Calculated properties

Task: estimate the MACE-MPA-0 (machine-learned potential) result for Ta3NbC4 in C2/m (C2/m order with 46% unlike pairs).
Answer: formation energy -0.62 eV per atom